Calculated properties

Crystal & Symmetry & Case & Theory & Remark & Result \\
\hline
CdI2-type silicon disulfide & - & +1% [11$\bar{2}$0] uniaxial strain & PET-OMat-S+D3(BJ) (machine-learned potential) & - & energy relative to the unstrained cell 0.910 meV/atom; uniaxial stress, positive in tension 1.653 GPa \\
manganese aluminum boride MAB phase & Cmmm & +1% [100] uniaxial strain & PET-OMat-S (machine-learned potential) & - & energy relative to the unstrained cell 1.006 meV/atom; uniaxial stress, positive in tension 3.491 GPa \\
Sn$_2$Ge$_3$S$_2$Se$_3$ & R3m & -1.5% [0001] uniaxial strain & DFT (r2SCAN) & - & energy relative to the unstrained cell 0.231 meV/atom; uniaxial stress, positive in tension -0.204 GPa \\
Cd5 S1 Se1 Te3 & R3m, no. 160 & +1.6% uniaxial strain along [0001], other dimensions held & DFT (r2SCAN) & - & energy relative to the unstrained cell 1.903 meV/atom; uniaxial stress, positive in tension 1.181 GPa \\
tetrapalladium sulfide (Pd$_4$S) & P$\bar{4}$2$_1$c & +2% strain along the [110] axis, no transverse cell relaxation & SevenNet-l3i5 (machine-learned potential) & - & energy relative to the unstrained cell 3.456 meV/atom; uniaxial stress, positive in tension 3.508 GPa \\
Sc$_2$InAl$_3$N$_6$ & P$\bar{3}$m1 & +1.6% equibiaxial strain in (0001) & DFT (r2SCAN) & - & energy relative to the unstrained cell 8.574 meV/atom; mean in-plane stress, positive in tension 8.599 GPa \\
β-gallium(II) sulfide & P6$_3$/mmc & +1% [11$\bar{2}$0] uniaxial strain & optB88-vdW & - & energy relative to the unstrained cell 0.670 meV/atom; uniaxial stress, positive in tension 0.958 GPa \\
monoclinic wolframite scandium niobate & - & -2% [001] uniaxial strain & MACE-MPA-0+D3(BJ) (machine-learned potential) & - & energy relative to the unstrained cell 3.010 meV/atom; uniaxial stress, positive in tension -4.050 GPa \\
antiferroelectric potassium cyanide & - & applied [001]–[100] shear of +2.25% & DFT (PBEsol) & - & energy relative to the unstrained cell 0.226 meV/atom; shear stress 0.152 GPa \\
Mg$_4$CuGa & I422 & -1.5% equibiaxial strain in (100) & hybrid DFT (HSE06) & doubtful & energy relative to the unstrained cell 0.853 meV/atom \\
BeZnGe$_2$As$_4$ & I$\bar{4}$ & +1% [110] uniaxial strain & WC & - & energy relative to the unstrained cell 0.745 meV/atom; uniaxial stress, positive in tension 1.153 GPa \\
Hf$_4$N & Pm$\bar{3}$m & -2.25% [001] uniaxial strain & PET-OMat-S (machine-learned potential) & - & energy relative to the unstrained cell 4.777 meV/atom; uniaxial stress, positive in tension -3.816 GPa \\
CsKLi$_2$ZrSe$_4$ & P2 & -1% [100] uniaxial strain & DFT (r2SCAN) & - & energy relative to the unstrained cell 0.294 meV/atom; uniaxial stress, positive in tension -0.302 GPa \\
wurtzite gallium phosphide & P6$_3$mc & (11$\bar{2}$0) biaxial strain, ε$_∥$ = -2.25%, ε$_⊥$ = 0 & GFN1-xTB (tight binding) & - & energy relative to the unstrained cell 12.57 meV/atom; mean in-plane stress, positive in tension -4.126 GPa \\
InB$_3$N$_4$ & Cm & -1% equibiaxial strain in (001) & DFT (PBEsol) & - & energy relative to the unstrained cell 3.025 meV/atom; mean in-plane stress, positive in tension -5.385 GPa \\
wurtzite zinc selenide & P6$_3$mc & -4.5% equibiaxial strain in (10$\bar{1}$0) & Stillinger-Weber (force field) & - & energy relative to the unstrained cell 34.55 meV/atom; mean in-plane stress, positive in tension -6.174 GPa \\
MgZrIrIn & F$\bar{4}$3m & +1.5% equibiaxial strain in (001) & DFT (LDA) & - & energy relative to the unstrained cell 2.588 meV/atom; mean in-plane stress, positive in tension 1.682 GPa \\
CaSiTeO$_6$ & P$\bar{6}$c2 & +4.5% [0001] uniaxial strain & DFT (PBEsol) & - & energy relative to the unstrained cell 10.43 meV/atom; uniaxial stress, positive in tension 6.068 GPa \\
BaLuO6I & P312 & +3% biaxial strain in the (0001) plane, other dimensions held & BLYP & - & energy relative to the unstrained cell 21.20 meV/atom; mean in-plane stress, positive in tension 5.957 GPa \\
SrZnCdF$_6$ & P312 & +1% equibiaxial strain in (0001) & DFT (PBEsol) & - & energy relative to the unstrained cell 0.757 meV/atom; mean in-plane stress, positive in tension 0.796 GPa \\
Ga$_3$AlP$_2$As$_2$ & P3m1 & +2.4% strain along the [1$\bar{1}$00] axis, no transverse cell relaxation & GFN1-xTB (tight binding) & - & energy relative to the unstrained cell 4.439 meV/atom; uniaxial stress, positive in tension 2.570 GPa \\
MgCu$_2$SiSe$_4$ & Pmn2$_1$ & +2.4% [010] uniaxial strain & MACE-MPA-0 (machine-learned potential) & - & energy relative to the unstrained cell 2.079 meV/atom; uniaxial stress, positive in tension 1.240 GPa \\
CaRhNiSi$_2$ & I$\bar{4}$m2 & +1.2% [110] uniaxial strain & SevenNet-l3i5 (machine-learned potential) & - & energy relative to the unstrained cell 0.801 meV/atom; uniaxial stress, positive in tension 1.266 GPa \\
Ga$_3$N$_2$As & P3m1 & -1% equibiaxial strain in (10$\bar{1}$0) & PET-MAD-S 1.6 (machine-learned potential) & - & energy relative to the unstrained cell 2.054 meV/atom; mean in-plane stress, positive in tension -2.343 GPa \\
Li2RaGeSe4 & I-42m & -1.6% biaxial strain in the (001) plane & DFT (PBEsol) & - & energy relative to the unstrained cell 2.751 meV/atom; mean in-plane stress, positive in tension -1.068 GPa \\
Ag$_2$GeS$_2$Te & Cmc2$_1$ & applied [010]–[001] shear of +1.5% & DFT (r2SCAN) & - & energy relative to the unstrained cell 0.242 meV/atom; shear stress 0.206 GPa \\
LaPdMnGe$_2$ & I$\bar{4}$m2 & +1% equibiaxial strain in (110) & SevenNet-0 (machine-learned potential) & - & energy relative to the unstrained cell 1.292 meV/atom; mean in-plane stress, positive in tension 1.075 GPa \\
HfZr$_2$SiC$_4$ & P3m1 & +0.75% equibiaxial strain in (11$\bar{2}$0) & DFT (r2SCAN) & - & energy relative to the unstrained cell 1.408 meV/atom; mean in-plane stress, positive in tension 2.042 GPa \\
hexagonal diamond silicon & - & applied [1$\bar{1}$00]–[0001] shear of +3% & DFT (PBEsol) & - & energy relative to the unstrained cell 2.638 meV/atom; shear stress 1.409 GPa \\
Mg3Zn2Se5 & I-4m2 & +1% uniaxial strain along [110] & TM & - & energy relative to the unstrained cell 0.214 meV/atom; uniaxial stress, positive in tension 0.301 GPa \\
zinc-blende cadmium sulfide & F$\bar{4}$3m & +2.4% strain along the [111] axis, no transverse cell relaxation & DFT (LDA) & - & energy relative to the unstrained cell 3.956 meV/atom; uniaxial stress, positive in tension 2.461 GPa \\
SiGeCl4 & Pmn21 & +1% biaxial strain in the (100) plane & r²SCAN+D3(BJ) & - & energy relative to the unstrained cell 0.286 meV/atom; mean in-plane stress, positive in tension 0.160 GPa \\